Simulation summary

reaction CoCl2* + Si* → CoCl* + SiCl* on Co/Si-terminated CoSi(100) by r²SCAN+rVV10//rev-vdW-DF2 (remark: this method puts whole depositions too far uphill; the energy of spin polarization is rev-vdW-DF2's; the slab's lower magnetic state isn't used) => reaction energy with each species adsorbed separately 0.62 eV